Calculated properties

Formula; Symmetry; Method; Remark; Maximum phonon frequency at Γ (simulation cell) [cm⁻¹]
simple cubic Ge; -; PET-MAD-S 1.6 (machine-learned potential); -; 126.5
O'3-NaNiO2; C2/m; MACE-MPA-0 (machine-learned potential); not the ground state; 486.2
orthorhombic Cd2MnO4; Fmmm; CHGNet 0.3.0 (machine-learned potential); -; 680.5
rock-salt ZnO; Fm-3m; PBEsol; -; 501.3